{"formula": "amorphous Ga2O3", "case": "Ga atom (bonded to 5 O; to 6 O without the defect; 2.14 Å from the defect) at an O vacancy (charge +2; the missing O was bonded to 3 Ga; nearest metals Ga at 2.1 Å, Ga at 2.1 Å, Ga at 2.3 Å, Ga at 2.7 Å and Ga at 3.1 Å)", "xc": "DFT (r2SCAN)", "remark": "not checked against measurements; a learned potential made the glass; without the cell's charged background, about 0.2 eV higher per unit of positive charge; with the core hole its sign may differ", "initial-state chemical shift of the Ga 1s binding energy from its mean in the defect-free film [eV]": 0.15, "initial-state Ga 1s core-level shift (CLS) from the same atom's binding energy in the pristine structure [eV]": 0.66}
{"formula": "amorphous InGaZnO4 of low density (5.24 g/cm³)", "case": "Ga atom (bonded to 4 O; 3.85 Å from the defect) at interstitial H (charge -1; as H on metal; nearest metals Zn at 1.7 Å, Zn at 1.8 Å, Zn at 2.9 Å, In at 3.0 Å and Ga at 3.6 Å)", "xc": "DFT (r2SCAN)", "remark": "not checked against measurements; a learned potential made the glass; usually not the lowest form at this charge; includes a lasting rearrangement of the glass; without the cell's charged background, about 0.2 eV higher per unit of positive charge; with the core hole its sign may differ", "initial-state chemical shift of the Ga 1s binding energy from its mean in the defect-free film [eV]": 0.20, "initial-state Ga 1s core-level shift (CLS) from the same atom's binding energy in the pristine structure [eV]": 0.02}
{"formula": "a-InGaO (In:Ga = 3:1)", "case": "Ga atom (neighbours O at 1.81, 1.85 and 1.86 Å; H at 1.64 Å; nearest metal In at 3.07 Å; 1.63 Å from the defect) at an O vacancy holding one H (charge -1; as H on metal; the missing O was bonded to 3 In and 1 Ga; nearest metals Ga at 1.6 Å, In at 2.3 Å, In at 2.6 Å, In at 3.0 Å and In at 3.6 Å)", "xc": "DFT (r2SCAN)", "remark": "not checked against measurements; a learned potential made the glass; it may ionize in a larger cell; metals trap two of the electrons, and in HSE06 such forms are almost never as stable as charge +1; without the cell's charged background, about 0.2 eV higher per unit of positive charge; with the core hole its sign may differ", "initial-state chemical shift of the Ga 1s binding energy from its mean in the defect-free film [eV]": 0.27, "initial-state Ga 1s core-level shift (CLS) from the same atom's binding energy in the pristine structure [eV]": 0.23}
{"formula": "a-InGaO (In:Ga = 1:1)", "case": "Ga atom (bonded to 4 O; 3.56 Å from the defect) at interstitial H (charge -1; as a hydroxyl; nearest metals In at 2.7 Å, In at 2.7 Å, Ga at 2.9 Å, In at 3.0 Å and In at 3.0 Å)", "xc": "DFT (r2SCAN)", "remark": "not checked against measurements; a learned potential made the glass; metals trap two of the electrons, and in HSE06 such forms are almost never as stable as charge +1; without the cell's charged background, about 0.2 eV higher per unit of positive charge; with the core hole its sign may differ", "initial-state chemical shift of the Ga 1s binding energy from its mean in the defect-free film [eV]": 0.04, "initial-state Ga 1s core-level shift (CLS) from the same atom's binding energy in the pristine structure [eV]": 0.05}
{"formula": "a-InGaZnO (In:Ga:Zn = 1:1:2)", "case": "Ga atom (bonded to 4 O; 3.53 Å from the defect) at interstitial H (charge -1; as a hydroxyl; nearest metals Zn at 2.6 Å, Zn at 2.6 Å, Ga at 2.6 Å, Ga at 2.6 Å and In at 2.9 Å)", "xc": "DFT (r2SCAN)", "remark": "not checked against measurements; a learned potential made the glass; metals trap two of the electrons, and in HSE06 such forms are almost never as stable as charge +1; includes a lasting rearrangement of the glass; without the cell's charged background, about 0.2 eV higher per unit of positive charge; with the core hole its sign may differ", "initial-state chemical shift of the Ga 1s binding energy from its mean in the defect-free film [eV]": -0.45, "initial-state Ga 1s core-level shift (CLS) from the same atom's binding energy in the pristine structure [eV]": -0.15}
{"formula": "a-InGaZnO (In:Ga:Zn = 1:3:2)", "case": "Ga atom (bonded to 5 O; 3.17 Å from the defect) at an O vacancy holding one H (charge -1; as H on metal; the missing O was bonded to 3 Ga; nearest metals Ga at 1.6 Å, Ga at 1.8 Å, Ga at 2.1 Å, Ga at 3.4 Å and Ga at 3.6 Å)", "xc": "DFT (r2SCAN)", "remark": "not checked against measurements; a learned potential made the glass; metals trap two of the electrons, and in HSE06 such forms are almost never as stable as charge +1; without the cell's charged background, about 0.2 eV higher per unit of positive charge; with the core hole its sign may differ", "initial-state chemical shift of the Ga 1s binding energy from its mean in the defect-free film [eV]": -0.05, "initial-state Ga 1s core-level shift (CLS) from the same atom's binding energy in the pristine structure [eV]": -0.01}
{"formula": "a-InGaZnO (In:Ga:Zn = 2:1:1)", "case": "Ga atom (bonded to 4 O and 1 H; to 4 O without the defect; 1.83 Å from the defect) at interstitial H (charge -1; as H on metal; nearest metals Zn at 1.6 Å, Ga at 1.8 Å, In at 3.0 Å, In at 3.2 Å and Zn at 3.3 Å)", "xc": "DFT (r2SCAN)", "remark": "not checked against measurements; a learned potential made the glass; usually not the lowest form at this charge; without the cell's charged background, about 0.2 eV higher per unit of positive charge; with the core hole its sign may differ", "initial-state chemical shift of the Ga 1s binding energy from its mean in the defect-free film [eV]": -0.23, "initial-state Ga 1s core-level shift (CLS) from the same atom's binding energy in the pristine structure [eV]": -0.04}
{"formula": "a-InGaO (In:Ga = 1:5)", "case": "Ga atom (bonded to 4 O; to 5 O without the defect; 1.97 Å from the defect) at an O vacancy (charge +2; the missing O was bonded to 1 In and 2 Ga; nearest metals Ga at 2.0 Å, In at 2.4 Å, Ga at 2.5 Å, Ga at 3.4 Å and Ga at 3.7 Å)", "xc": "DFT (r2SCAN)", "remark": "not checked against measurements; a learned potential made the glass; the structure isn't a minimum in HSE06; includes a lasting rearrangement of the glass; without the cell's charged background, about 0.2 eV higher per unit of positive charge; with the core hole its sign may differ", "initial-state chemical shift of the Ga 1s binding energy from its mean in the defect-free film [eV]": 0.32, "initial-state Ga 1s core-level shift (CLS) from the same atom's binding energy in the pristine structure [eV]": 0.30}
{"formula": "a-InGaZnO (In:Ga:Zn = 1:2:1)", "case": "Ga atom (bonded to 4 O; 3.92 Å from the defect) at interstitial H (charge -1; as a hydroxyl; nearest metals Ga at 2.3 Å, In at 2.4 Å, Ga at 2.6 Å, Zn at 2.6 Å and In at 2.6 Å)", "xc": "DFT (r2SCAN)", "remark": "not checked against measurements; a learned potential made the glass; metals trap two of the electrons, and in HSE06 such forms are almost never as stable as charge +1; includes a lasting rearrangement of the glass; without the cell's charged background, about 0.2 eV higher per unit of positive charge; with the core hole its sign may differ", "initial-state chemical shift of the Ga 1s binding energy from its mean in the defect-free film [eV]": -0.06, "initial-state Ga 1s core-level shift (CLS) from the same atom's binding energy in the pristine structure [eV]": 0.05}
{"formula": "a-InGaZnO (In:Ga:Zn = 4:2:3)", "case": "Ga atom (bonded to 4 O; 2.92 Å from the defect) at interstitial H (charge -1; as a hydroxyl; nearest metals Ga at 2.4 Å, Zn at 2.5 Å, Ga at 2.8 Å, Ga at 2.9 Å and In at 3.0 Å)", "xc": "DFT (r2SCAN)", "remark": "not checked against measurements; a learned potential made the glass; it may ionize in a larger cell; metals trap two of the electrons, and in HSE06 such forms are almost never as stable as charge +1; includes a lasting rearrangement of the glass; without the cell's charged background, about 0.2 eV higher per unit of positive charge; with the core hole its sign may differ", "initial-state chemical shift of the Ga 1s binding energy from its mean in the defect-free film [eV]": 0.12, "initial-state Ga 1s core-level shift (CLS) from the same atom's binding energy in the pristine structure [eV]": 0.12}
{"formula": "amorphous Ga-Zn oxide (Ga:Zn = 1:5)", "case": "Ga atom (neighbours O at 1.80, 1.83, 1.85 and 1.86 Å; nearest metal Zn at 2.76 Å), defect-free, quenched sample 1", "xc": "DFT (r2SCAN)", "remark": "not checked against measurements; a learned potential made the glass", "initial-state chemical shift of the Ga 1s binding energy from its mean in the defect-free film [eV]": -0.32}
{"formula": "a-InGaZnO (In:Ga:Zn = 3:1:1)", "case": "Ga atom (with a share of the trapped electrons; neighbours O at 1.92, 1.93 and 1.99 Å; nearest metal In at 2.96 Å; 1.58 Å from the defect) at an O vacancy (charge 0; the missing O was bonded to 2 In and 1 Ga; nearest metals Ga at 1.6 Å, In at 1.9 Å, In at 2.6 Å, In at 3.5 Å and In at 3.7 Å)", "xc": "DFT (r2SCAN)", "remark": "not checked against measurements; a learned potential made the glass; it may ionize in a larger cell; with the core hole its sign may differ", "initial-state chemical shift of the Ga 1s binding energy from its mean in the defect-free film [eV]": 0.31, "initial-state Ga 1s core-level shift (CLS) from the same atom's binding energy in the pristine structure [eV]": -0.01}
{"formula": "a-GaZnO (Ga:Zn = 1:1)", "case": "Ga atom (bonded to 4 O; 3.36 Å from the defect) at an O vacancy holding one H (charge +1; as H on metal; the missing O was bonded to 1 Ga and 3 Zn; nearest metals Zn at 1.7 Å, Zn at 1.8 Å, Zn at 2.6 Å, Ga at 3.2 Å and Ga at 3.2 Å)", "xc": "DFT (r2SCAN)", "remark": "not checked against measurements; a learned potential made the glass; includes a lasting rearrangement of the glass; without the cell's charged background, about 0.2 eV higher per unit of positive charge; with the core hole its sign may differ", "initial-state chemical shift of the Ga 1s binding energy from its mean in the defect-free film [eV]": 0.09, "initial-state Ga 1s core-level shift (CLS) from the same atom's binding energy in the pristine structure [eV]": 0.40}
{"formula": "a-InGaZnO (In:Ga:Zn = 2:1:2)", "case": "Ga atom (bonded to 5 O; 3.35 Å from the defect) at an O vacancy (charge 0; the missing O was bonded to 1 In and 2 Ga; nearest metals Ga at 1.2 Å, In at 1.9 Å, Ga at 2.1 Å, Ga at 3.3 Å and Zn at 3.4 Å)", "xc": "DFT (r2SCAN)", "remark": "not checked against measurements; a learned potential made the glass; it may ionize in a larger cell; with the core hole its sign may differ", "initial-state chemical shift of the Ga 1s binding energy from its mean in the defect-free film [eV]": -0.06, "initial-state Ga 1s core-level shift (CLS) from the same atom's binding energy in the pristine structure [eV]": 0.02}
{"formula": "a-InGaZnO (In:Ga:Zn = 3:1:2)", "case": "Ga atom (bonded to 4 O; 3.54 Å from the defect) at an O vacancy (charge +2; the missing O was bonded to 2 In and 1 Ga; nearest metals In at 2.3 Å, In at 2.4 Å, Ga at 2.6 Å, Zn at 3.4 Å and Ga at 3.5 Å)", "xc": "DFT (r2SCAN)", "remark": "not checked against measurements; a learned potential made the glass; without the cell's charged background, about 0.2 eV higher per unit of positive charge; with the core hole its sign may differ", "initial-state chemical shift of the Ga 1s binding energy from its mean in the defect-free film [eV]": 0.29, "initial-state Ga 1s core-level shift (CLS) from the same atom's binding energy in the pristine structure [eV]": 0.12}
{"formula": "a-InGaZnO (In:Ga:Zn = 1:1:4)", "case": "Ga atom (bonded to 4 O; 3.22 Å from the defect) at an O vacancy (charge +2; the missing O was bonded to 2 Ga and 1 Zn; nearest metals Zn at 2.6 Å, Ga at 3.0 Å, Zn at 3.1 Å, Ga at 3.1 Å and In at 3.1 Å)", "xc": "DFT (r2SCAN)", "remark": "not checked against measurements; a learned potential made the glass; includes a lasting rearrangement of the glass; without the cell's charged background, about 0.2 eV higher per unit of positive charge; with the core hole its sign may differ", "initial-state chemical shift of the Ga 1s binding energy from its mean in the defect-free film [eV]": 0.04, "initial-state Ga 1s core-level shift (CLS) from the same atom's binding energy in the pristine structure [eV]": -0.04}